Calculated properties

Formula, Case, Method, Remark, Result
amorphous Ta2O5 with 4.7×10¹⁴ OH/cm², "reaction O-H* + Hf(NEtMe)4 → O-Hf(NEtMe)3* + HNEtMe (Hf(NEtMe)4 = tetrakis(ethylmethylamido)hafnium), cell footprint 1.27 nm², gas pressure set to 10 Pa", transition-state theory on optB88-vdW//r2SCAN+rVV10, r2SCAN+rVV10 missed its lab check on sticking probabilities; an upper limit; crowded by its periodic images; no saddle was found; one patch of a glass that a learned potential made; the slab has a lower form, "log10 of net reaction events per site per second at 150 °C, disregarding competing reactions 4.1; log10 of net reaction events per site per second at 250 °C, disregarding competing reactions 4.1; log10 of net reaction events per site per second at 350 °C, disregarding competing reactions 4.0; log10 of net reaction events per site per second at 450 °C, disregarding competing reactions 4.0"
amorphous Al2O3 with 7.2×10¹⁴ OH/cm², "reaction O-H* + HfCp2Me2 → O-Hf(C5H5)2Me* + CH4 (HfCp2Me2 = bis(cyclopentadienyl)dimethylhafnium), cell footprint 1.11 nm², gas pressure set to 10 Pa", transition-state theory on ωB97M-V//r2SCAN+rVV10, r2SCAN+rVV10 missed its lab check on sticking probabilities; includes a surface proton's move; one patch of a glass that a learned potential made; the slab has a lower form, "log10 of net reaction events per site per second at 150 °C, disregarding competing reactions 4.1; log10 of net reaction events per site per second at 250 °C, disregarding competing reactions 3.4; log10 of net reaction events per site per second at 350 °C, disregarding competing reactions 2.5; log10 of net reaction events per site per second at 450 °C, disregarding competing reactions 1.8"
amorphous SiO2 with 4.1×10¹⁴ OH/cm², "reaction C11H19O2* + H* → Hthd at a full inhibitor layer of 2,2,6,6-tetramethyl-3,5-heptanedione (enol) (bound by Hthd + OH* → C11H19O2* + H2O; 1.4 per nm²), 1.45 nm² periodic slab model", transition-state theory on optB88-vdW//r2SCAN+rVV10, r2SCAN+rVV10 missed its lab check on layers' densities and losses; one patch of a glass that a learned potential made; the loss may only thin the layer; the reference surface relaxed to a lower form; the slab has a lower form, "log10 of net reaction events per site per second at 150 °C, disregarding competing reactions -22.9; log10 of net reaction events per site per second at 250 °C, disregarding competing reactions -14.9; log10 of net reaction events per site per second at 350 °C, disregarding competing reactions -9.6; log10 of net reaction events per site per second at 450 °C, disregarding competing reactions -5.8"
hydroxylated monoclinic ZrO2 (-111) surface with a bridging OH density of 4.5 nm⁻², "reaction O-H* + Ru(tmm)(CO)3 → O-Ru(CO)3(tmm·H)* (Ru(tmm)(CO)3 = tricarbonyl(trimethylenemethane)ruthenium) at a full inhibitor layer of bis(dimethylamino)dimethylsilane (bound by SiMe2(NMe2)2 + H* → SiC4H12N* + C2H7N; 2.3 per nm²), cell footprint 1.33 nm², gas pressure set to 10 Pa", transition-state theory on r2SCAN+rVV10, "not checked against measurements; from a constrained structure, not a true saddle; other bonds change too; the final products' energy is unknown; the reference layer relaxed to a lower form; with estimated vibrations", "log10 of net reaction events per site per second at 150 °C, disregarding competing reactions -47.7; log10 of net reaction events per site per second at 250 °C, disregarding competing reactions -38.7; log10 of net reaction events per site per second at 350 °C, disregarding competing reactions -32.5"
bare TiN(100), "reaction MoCl5 → MoCl4* + Cl*, 1.16 nm² cell, gas at 10 Pa", transition-state theory on r2SCAN+rVV10, "this method missed its lab check on sticking probabilities; the product can fall back, so it assumes a further step that takes 1 s", "log10 of net reaction events per site per second at 150 °C, disregarding competing reactions 1.5; log10 of net reaction events per site per second at 250 °C, disregarding competing reactions 2.2; log10 of net reaction events per site per second at 350 °C, disregarding competing reactions 1.9; log10 of net reaction events per site per second at 450 °C, disregarding competing reactions 1.6"
"NH2/NH-terminated amorphous Si3N4 (4.3 NH2/nm², 4.3 NH/nm²)", "reaction N-H* + Ru(cymene)(chd) → N-Ru(chd)(cymene·H)* (Ru(cymene)(chd) = (1,3-cyclohexadiene)(p-cymene)ruthenium), cell footprint 1.16 nm², gas pressure set to 10 Pa", transition-state theory on r2SCAN+rVV10, "this method missed its lab check on sticking probabilities; a lower path may exist; crowded by its periodic images; its edge-sharing tetrahedra may be unusually reactive; one patch of a glass that a learned potential made; the product can fall back, so it assumes a further step that takes 1 s; the saddle may be that of another motion; the slab has a lower form; with estimated vibrations", "log10 of net reaction events per site per second at 150 °C, disregarding competing reactions -19.9; log10 of net reaction events per site per second at 250 °C, disregarding competing reactions -19.0; log10 of net reaction events per site per second at 350 °C, disregarding competing reactions -18.3; log10 of net reaction events per site per second at 450 °C, disregarding competing reactions -17.8"
bare (110) face of tungsten, "reaction HfCl4 → HfCl3* + Cl* at a full inhibitor layer of bis(dimethylamino)dimethylsilane (bound by SiMe2(NMe2)2 → SiC4H12N* + C2H6N*; 1.3 per nm²), less one molecule per cell,, cell footprint 1.48 nm², gas pressure set to 10 Pa", transition-state theory on optB88-vdW//r2SCAN+rVV10, "not checked against measurements; the product can fall back, so it assumes a further step that takes 1 s; with estimated vibrations", "log10 of net reaction events per site per second at 150 °C, disregarding competing reactions -1.6; log10 of net reaction events per site per second at 250 °C, disregarding competing reactions -1.2; log10 of net reaction events per site per second at 350 °C, disregarding competing reactions -0.9"
"Si(100)-(2×1), with one H on each dimer atom", "reaction Si-H* + SiH2I2 → Si-SiH2I* + HI, 1.18 nm² cell, gas at 10 Pa", transition-state theory on HSE06-D3(BJ)//r2SCAN+rVV10, r2SCAN+rVV10 missed its lab check on sticking probabilities; an upper limit; other bonds change too; the saddle may be that of another motion; with estimated vibrations, "log10 of net reaction events per site per second at 150 °C, disregarding competing reactions -11.8; log10 of net reaction events per site per second at 250 °C, disregarding competing reactions -9.6; log10 of net reaction events per site per second at 350 °C, disregarding competing reactions -8.1; log10 of net reaction events per site per second at 450 °C, disregarding competing reactions -6.9"
Si0.5Ge0.5(100)(2×1) at 1 ML H coverage (one H on each dimer atom), "reaction Ge-H* + Si2H6 → Ge-SiH3* + SiH4, cell footprint 1.22 nm², gas pressure set to 10 Pa", transition-state theory on optB88-vdW//r2SCAN+rVV10, r2SCAN+rVV10 missed its lab check on sticking probabilities; one random arrangement of the alloy; with estimated vibrations, "log10 of net reaction events per site per second at 150 °C, disregarding competing reactions -19.1; log10 of net reaction events per site per second at 250 °C, disregarding competing reactions -15.3; log10 of net reaction events per site per second at 350 °C, disregarding competing reactions -12.6; log10 of net reaction events per site per second at 450 °C, disregarding competing reactions -10.7"
bare (0001) face of ruthenium, "reaction [C2H5S]* + Ru(EtCp)2 → EtCp* + [C2H5S]Ru(EtCp) (Ru(EtCp)2 = bis(ethylcyclopentadienyl)ruthenium) at a full inhibitor layer of ethanethiol (bound by EtSH → C2H5S* + ½ H2; 6.3 per nm²), less one molecule per cell,, cell footprint 1.57 nm², gas pressure set to 10 Pa", transition-state theory on r2SCAN+rVV10, "not checked against measurements; from a constrained structure, not a true saddle; the final products' energy is unknown; with estimated vibrations", "log10 of net reaction events per site per second at 150 °C, disregarding competing reactions -54.5; log10 of net reaction events per site per second at 250 °C, disregarding competing reactions -44.4; log10 of net reaction events per site per second at 350 °C, disregarding competing reactions -37.5"
amorphous HfO2 with 6.7 OH per nm², "reaction [C2H5S]* + HfCp(NMe2)3 → NMe2* + [C2H5S]Hf(C5H5)(NMe2)2 (HfCp(NMe2)3 = (cyclopentadienyl)tris(dimethylamido)hafnium) at a full inhibitor layer of ethanethiol (bound by EtSH + OH* → C2H5S* + H2O; 3.3 per nm²), 1.19 nm² cell, gas at 10 Pa", transition-state theory on HSE06-D3(BJ)//r2SCAN+rVV10, not checked against measurements; an unconfirmed saddle; one patch of a glass that a learned potential made; the separated products may be too high; with estimated vibrations, "log10 of net reaction events per site per second at 150 °C, disregarding competing reactions -9.7; log10 of net reaction events per site per second at 250 °C, disregarding competing reactions -8.7; log10 of net reaction events per site per second at 350 °C, disregarding competing reactions -8.0"
amorphous TiO2 with 4.1 OH per nm², "reaction C5H7O2* + H2O → Hacac + OH* at a full inhibitor layer of acetylacetone (enol) (bound by Hacac + OH* → C5H7O2* + H2O; 2.0 per nm²), 1.46 nm² cell, gas at 10 Pa", transition-state theory on optB88-vdW//r2SCAN+rVV10, r2SCAN+rVV10 missed its lab check on layers' densities and losses; one patch of a glass that a learned potential made; the loss may only thin the layer, "log10 of net reaction events per site per second at 150 °C, disregarding competing reactions -3.0; log10 of net reaction events per site per second at 250 °C, disregarding competing reactions -1.1; log10 of net reaction events per site per second at 350 °C, disregarding competing reactions 0.0; log10 of net reaction events per site per second at 450 °C, disregarding competing reactions 0.4"
AlN(0001) with 0.75 ML NH2 + 0.25 ML NH3 on the surface Al atoms, "reaction N-H* + MoO2(acac)2 → N-MoO2(acac)* + Hacac (MoO2(acac)2 = bis(acetylacetonato)dioxomolybdenum), cell footprint 1.00 nm², gas pressure set to 10 Pa", transition-state theory on ωB97M-V//r2SCAN+rVV10, "r2SCAN+rVV10 missed its lab check on sticking probabilities; a higher saddle may lie on the way; an unconfirmed saddle; an upper limit; crowded by its periodic images; from a constrained structure, not a true saddle; other bonds change too; the polar slab has an unscreened field", "log10 of net reaction events per site per second at 150 °C, disregarding competing reactions -13.8; log10 of net reaction events per site per second at 250 °C, disregarding competing reactions -11.8; log10 of net reaction events per site per second at 350 °C, disregarding competing reactions -10.5; log10 of net reaction events per site per second at 450 °C, disregarding competing reactions -9.5"
bare Cu(111), "reaction [C2F3O2]* + HfCp(NMe2)3 → NMe2* + [C2F3O2]Hf(C5H5)(NMe2)2* (HfCp(NMe2)3 = (cyclopentadienyl)tris(dimethylamido)hafnium) at a full inhibitor layer of CF3COOH (bound by CF3COOH → C2O2F3* + ½ H2; 6.1 per nm²), less one molecule per cell,, 1.48 nm² cell, gas at 10 Pa", transition-state theory on r2SCAN+rVV10, "not checked against measurements; from a constrained structure, not a true saddle; the adsorbed precursor is ionized, so this holds only at about one per cell; with estimated vibrations", "log10 of net reaction events per site per second at 150 °C, disregarding competing reactions -12.5; log10 of net reaction events per site per second at 250 °C, disregarding competing reactions -10.7; log10 of net reaction events per site per second at 350 °C, disregarding competing reactions -9.3"
bare Pt(111), "reaction hexyne → C6H9* + H* (by C-H scission; hexyne = 3-hexyne), 1.07 nm² cell, gas at 10 Pa", transition-state theory on r2SCAN+rVV10, this method missed its lab check on sticking probabilities; assumes that the H is carried off; its electronic state is in doubt, "log10 of net reaction events per site per second at 150 °C, disregarding competing reactions 4.0; log10 of net reaction events per site per second at 250 °C, disregarding competing reactions 4.4; log10 of net reaction events per site per second at 350 °C, disregarding competing reactions 4.4; log10 of net reaction events per site per second at 450 °C, disregarding competing reactions 4.3"
bare Mo(110), "reaction Mo(NMe2)4 → C8H23MoN4* + H* (by C-H scission; Mo(NMe2)4 = tetrakis(dimethylamido)molybdenum) at a full inhibitor layer of butanethiol (bound by BuSH → C4H9S* + ½ H2; 5.9 per nm²), 1.54 nm² cell, gas at 10 Pa", transition-state theory on rev-vdW-DF2//r2SCAN+rVV10, "not checked against measurements; a structure isn't fully relaxed; from a constrained structure, not a true saddle; its electronic state is in doubt; the final products' energy is unknown; the inhibitors move aside, over an unknown barrier; with estimated vibrations", "log10 of net reaction events per site per second at 150 °C, disregarding competing reactions -84.9; log10 of net reaction events per site per second at 250 °C, disregarding competing reactions -69.7; log10 of net reaction events per site per second at 350 °C, disregarding competing reactions -59.4"